DFT results

cubic ordered In0.25Al0.75P (P-43m), vanadium atom occupying an aluminum lattice site, ordered alloy by hybrid DFT (HSE06) → closest vanadium–phosphorus distance, charge state +1 2.35 Å, V dopant offset from the lattice site at q = +1 0.01 Å, closest vanadium–phosphorus distance, charge state 0 2.40 Å, V dopant offset from the lattice site at q = 0 0.01 Å, closest vanadium–phosphorus distance, charge state -1 2.45 Å, V dopant offset from the lattice site at q = -1 0.07 Å